Calculated properties

Q: What does r²SCAN+U give for Rb2Pu3VO12 (C2/m)?
A: The hull distance is 167 meV atom⁻¹ and the volumetric mass density is 6.10 g cm⁻³.

Task: estimate the r²SCAN result for Mg9Ag11In4 (Cmmm).
Answer: EFG tensor eigenvalue V_zz for In 6.75 ×10²¹ V/m², η_Q(In) 0.94, magnitude of the In quadrupole coupling constant 126 MHz and max. NQR freq. (In) 19.4 MHz